- Pt2S3Te (space group P3m1), -1.5% (0001) biaxial strain: HSE06+D3(BJ) (remark: doubtful: it relaxed to a cell whose proportions differ from the given one's by over 8%) frequency of the lowest Γ-point optical mode (negative values denote imaginary frequencies) 48.45 1/cm
- VTaP2 (space group P-3m1), cell parameters taken from VWP2: r²SCAN frequency of the lowest Γ-point optical mode (negative values denote imaginary frequencies) 214.9 1/cm, ab-plane electron-phonon resistivity at 300 K 25.81 uOhm cm, phonon contribution to the c-axis resistivity at 300 K 26.84 uOhm cm, electron-phonon coupling strength λ 0.285, electronic mean free path at T = 300 K 6.643 nm
- Sr2Ag2PAs (space group P-6m2), at 3 GPa: r²SCAN frequency of the lowest Γ-point optical mode (negative values denote imaginary frequencies) 64.61 1/cm
- Sb4Se3 (space group Pnma): rVV10 frequency of the lowest Γ-point optical mode (negative values denote imaginary frequencies) 18.68 1/cm
- Ca2HfZrSbP3 (space group Pm), at 2 GPa: r²SCAN frequency of the lowest Γ-point optical mode (negative values denote imaginary frequencies) 84.68 1/cm
- SnGe (space group P3m1), at 4.5 GPa: HSE frequency of the lowest Γ-point optical mode (negative values denote imaginary frequencies) 32.83 1/cm
- LiLa2AuO2Te2 (space group P-4m2), +1.5% (001) biaxial strain: r2SCAN+D3(BJ) frequency of the lowest Γ-point optical mode (negative values denote imaginary frequencies) 31.77 1/cm, direction-averaged optical dielectric constant 7.694, direction-averaged n(0) 2.774
- CsAuHgTe2 (space group Cmme): r²SCAN frequency of the lowest Γ-point optical mode (negative values denote imaginary frequencies) 20.49 1/cm
- SrHfPt2 (space group P4/mmm): GGA-PBEsol frequency of the lowest Γ-point optical mode (negative values denote imaginary frequencies) 74.54 1/cm
- In2N (space group P63mc): HSE12 frequency of the lowest Γ-point optical mode (negative values denote imaginary frequencies) 36.51 1/cm
- ilmenite-type ZnTiO3, +2.4% (0001) biaxial strain: r²SCAN frequency of the lowest Γ-point optical mode (negative values denote imaginary frequencies) 128.5 1/cm, direction-averaged optical dielectric constant 5.386, direction-averaged n(0) 2.321, optical anisotropy Δn (ne − no) -0.273
- In2Al2SbAs3 (space group P-4m2), [001] axis strained uniaxially by +0.75%: GGA-PBEsol frequency of the lowest Γ-point optical mode (negative values denote imaginary frequencies) 34.55 1/cm
- SnTaNbO6 (space group Cm), -0.5% (001) biaxial strain: HSE frequency of the lowest Γ-point optical mode (negative values denote imaginary frequencies) -52.36 1/cm
- Cs2FeCdC6N6 (space group Fm-3m), at 4 GPa: GGA-PBEsol frequency of the lowest Γ-point optical mode (negative values denote imaginary frequencies) -108.9 1/cm
- ZrCu5Sb (space group P4/mmm): PET-MAD-S 1.6 (machine-learned potential) (remark: doubtful: it relaxed to a cell whose proportions differ from the given one's by over 8%) frequency of the lowest Γ-point optical mode (negative values denote imaginary frequencies) 19.67 1/cm
- Ir4Bi4TeSe3 (space group R3): HSE frequency of the lowest Γ-point optical mode (negative values denote imaginary frequencies) 81.95 1/cm
- Cu2HgSnSe2Te2 (space group Fmm2), [010] axis strained uniaxially by -1%: SevenNet-0 (machine-learned potential) frequency of the lowest Γ-point optical mode (negative values denote imaginary frequencies) 31.06 1/cm
- ReB2-type RuB2, [0001] axis strained uniaxially by +2%: r²SCAN frequency of the lowest Γ-point optical mode (negative values denote imaginary frequencies) 173.9 1/cm
- wurtzite-derived Zn2PN3, +1% (010) biaxial strain: r²SCAN frequency of the lowest Γ-point optical mode (negative values denote imaginary frequencies) 130.2 1/cm, direction-averaged optical dielectric constant 5.048, direction-averaged n(0) 2.247
- zinc-blende BeSe, -1.2% (111) biaxial strain: CAM-B3LYP frequency of the lowest Γ-point optical mode (negative values denote imaginary frequencies) 513.4 1/cm
- CaMgRh2O2 (space group Fmmm): HSE frequency of the lowest Γ-point optical mode (negative values denote imaginary frequencies) -139.4 1/cm
- Sc2InAl2N5 (space group R-3m): PET-MAD-S 1.6 (machine-learned potential) frequency of the lowest Γ-point optical mode (negative values denote imaginary frequencies) 105.9 1/cm, mean κ_lat (T = 300 K) 10.43 W m-1 K-1, in-plane (⊥ c) lattice thermal conductivity at 300 K 11.28 W m-1 K-1, lattice thermal conductivity parallel to c (300 K) 8.715 W m-1 K-1, orientation-averaged phonon thermal conductivity at 300 K for isotopically pure material 10.43 W m-1 K-1
- Cu2CrS4 (space group I-42m): LDA frequency of the lowest Γ-point optical mode (negative values denote imaginary frequencies) 91.25 1/cm
- Li3Ga (space group Fm-3m): r²SCAN frequency of the lowest Γ-point optical mode (negative values denote imaginary frequencies) 204.2 1/cm